Calculated properties

Q: What does HISS give for a (11-20) slab of ordered ScTe0.5Se0.5 (space group No. 187) (9.7 Å slab)?
A: The calculated band gap E_g is 0.00 eV.

Task: estimate the HSE06 hybrid DFT result for a (11-20) slab of LiN3 (lithium azide) (space group No. 166) (4.9 Å slab).
Answer: calculated band gap E_g 5.04 eV